Computed values

H diffusion in bulk hcp Ti was studied in RPBE (remark: the same calculation in r2SCAN missed its lab check), where its substitutional H energy relative to the most stable H site there equals 1.81 eV and its energy of H in the interstitial position above its ground-state configuration there equals 0.00 eV.

Within RPBE, H diffusion along the coincidence-site-lattice interface between Cu(111) and N-terminated WC-structured TaN(0001) (lattices matched 4:3 by surface cells, in-plane rotation 30°, TaN lattice strained to fit by -0.6% and -0.6%) (remark: the same calculation in r2SCAN missed its lab check; an idealized interface) is found to have a substitutional H energy relative to the most stable H site there of 0.00 eV and an energy of H in the interstitial position above its ground-state configuration there of 0.55 eV.

Within r2SCAN+rVV10, H diffusion along the coincidence interface of Rh(111) with two sheets of graphene (13:16 coincidence cell, 13.9° rotation, graphene strained -1.6% and -1.6%) (remark: the same calculation in r2SCAN missed its lab check; an idealized interface) is found to have a substitutional H energy relative to the most stable H site there of 1.34 eV and an energy of H in the interstitial position above its ground-state configuration there of 0.00 eV.

Within r2SCAN, H in fcc Cu: grain-boundary diffusion, Σ9 (221)[1-10] symmetric tilt (remark: this method missed its lab check) is found to have a substitutional H energy relative to the most stable H site there of 0.60 eV and an energy of H in the interstitial position above its ground-state configuration there of 0.00 eV.

Within PBEsol, H diffusion along the fcc Ir Σ3[1-10](111) STGB (remark: the same calculation in r2SCAN missed its lab check) is found to have a substitutional H energy relative to the most stable H site there of 0.74 eV and an energy of H in the interstitial position above its ground-state configuration there of 0.00 eV.

H diffusion along the coincidence interface of Mo(110) with two sheets of graphene (16:22 coincidence cell, 6.2° rotation, graphene strained -0.1% and -2.6%) was studied in rev-vdW-DF2 (remark: the same calculation in r2SCAN missed its lab check; an idealized interface), where its substitutional H energy relative to the most stable H site there equals 1.11 eV and its energy of H in the interstitial position above its ground-state configuration there equals 0.00 eV.